DFT results

Q: What does HSE06 hybrid DFT give for Ag in an interstitial position (Agᵢ) in Al₀.₄₂₈₆N₀.₁₄₂₉O₀.₄₂₈₆ glass (remark: this method missed its lab check in oxides; a learned potential made the glass; only 2 of 6 sites gave a value)?
A: The standard deviation over sites of the vertical level above valence band (charge +1 to 0) is 0.29 eV.

Task: estimate the HSE06 hybrid DFT result for a Ni-for-Si substitution (Ni_Si) in Si–N glass (42.9 at.% Si and 57.1 at.% N) (remark: this method missed its lab check in oxides; a learned potential made the glass; only 2 of 6 sites gave a value).
Answer: standard deviation over sites of the vertical level above valence band (charge 0 to -1) 2.04 eV

Q: What does HSE06 hybrid DFT give for a Cu-for-Si substitution (Cu_Si) in Si₀.₃₃₃₃O₀.₆₆₆₇ glass (remark: this method missed its lab check; a learned potential made the glass; HSE06 spreads holes too much in silica)?
A: The standard deviation over sites of the vertical level above valence band (charge 0 to -1) is 1.44 eV, the standard deviation over sites of the vertical level above valence band (charge -1 to 0) is 0.05 eV, the standard deviation over sites of the vertical level above valence band (charge -1 to -2) is 0.30 eV and the standard deviation over sites of the vertical level above valence band (charge -2 to -1) is 0.12 eV.

Task: estimate the HSE06 hybrid DFT result for Ag in an interstitial position (Agᵢ) in Hf₀.₁₆₆₇Si₀.₁₆₆₇O₀.₆₆₆₇ glass (remark: this method missed its lab check; a learned potential made the glass; only 3 of 6 sites gave a value).
Answer: standard deviation over sites of the vertical level above valence band (charge +2 to +1) 0.56 eV

Task: estimate the HSE06 hybrid DFT result for C in an interstitial position (Cᵢ) in Te₀.₃₃₃₃O₀.₆₆₆₇ glass (remark: this method missed its lab check; a learned potential made the glass; only 3 of 6 sites gave a value; often inside a band).
Answer: standard deviation over sites of the vertical level above valence band (charge +3 to +4) 0.19 eV

Task: estimate the HSE06 hybrid DFT result for Se on Al's site in amorphous AlN (remark: this method missed its lab check in oxides; a learned potential made the glass; only 2 of 6 sites gave a value).
Answer: standard deviation over sites of the vertical level above valence band (charge +3 to +2) 0.37 eV

Q: What does HSE06 hybrid DFT give for Cu in an interstitial position (Cuᵢ) in Sc₀.₄O₀.₆ glass (remark: this method missed its lab check; a learned potential made the glass)?
A: The standard deviation over sites of the vertical level above valence band (charge +3 to +2) is 0.23 eV.

Task: estimate the HSE06 hybrid DFT result for a Se-for-O substitution (Se_O) in Hf₀.₁₈₁₈Si₀.₁₈₁₈N₀.₁₈₁₈O₀.₄₅₄₅ glass (remark: this method missed its lab check in oxides; a learned potential made the glass).
Answer: standard deviation over sites of the vertical level above valence band (charge +2 to +1) 0.24 eV and standard deviation over sites of the vertical level above valence band (charge +1 to 0) 0.59 eV

Task: estimate the HSE06 hybrid DFT result for a Rh-for-Hf substitution (Rh_Hf) in Hf₀.₃₃₃₃O₀.₆₆₆₇ glass (remark: this method missed its lab check; a learned potential made the glass).
Answer: standard deviation over sites of the vertical level above valence band (charge -2 to -3) 0.30 eV and standard deviation over sites of the vertical level above valence band (charge -3 to -2) 0.45 eV

Task: estimate the HSE06 hybrid DFT result for an Ag-for-La substitution (Ag_La) in La₀.₄O₀.₆ glass (remark: this method missed its lab check; a learned potential made the glass).
Answer: standard deviation over sites of the vertical level above valence band (charge -1 to 0) 0.28 eV, standard deviation over sites of the vertical level above valence band (charge -1 to -2) 0.42 eV and standard deviation over sites of the vertical level above valence band (charge -2 to -1) 0.22 eV

Task: estimate the HSE06 hybrid DFT result for Co in an interstitial position (Coᵢ) in Ta₀.₂₈₅₇O₀.₇₁₄₃ glass (remark: this method missed its lab check; a learned potential made the glass; often inside a band).
Answer: standard deviation over sites of the vertical level above valence band (charge +2 to +3) 0.26 eV

Q: What does HSE06 hybrid DFT give for Ag in an interstitial position (Agᵢ) in Zr₀.₁₆₆₇Si₀.₁₆₆₇O₀.₆₆₆₇ glass (remark: this method missed its lab check; a learned potential made the glass; only 2 of 6 sites gave a value)?
A: The standard deviation over sites of the vertical level above valence band (charge +3 to +2) is 1.70 eV.

Task: estimate the HSE06 hybrid DFT result for interstitial Ag in amorphous SnO2 (remark: this method missed its lab check; a learned potential made the glass; often inside a band).
Answer: standard deviation over sites of the vertical level above valence band (charge +2 to +3) 0.18 eV

Q: What does HSE06 hybrid DFT give for a Pd-for-Ti substitution (Pd_Ti) in Ti₀.₃₃₃₃O₀.₆₆₆₇ glass (remark: this method missed its lab check; a learned potential made the glass)?
A: The standard deviation over sites of the vertical level above valence band (charge -1 to 0) is 0.32 eV, the standard deviation over sites of the vertical level above valence band (charge -1 to -2) is 0.28 eV, the standard deviation over sites of the vertical level above valence band (charge -2 to -1) is 0.42 eV and the standard deviation over sites of the vertical level above valence band (charge -3 to -2) is 0.32 eV.